Computed values

Task: estimate the r2SCAN+rVV10 result for CuBr (110) on Si (110).
Answer: work of separation 1.35 J/m², shortest distance across 2.20 Å and interface dipole -0.489 eV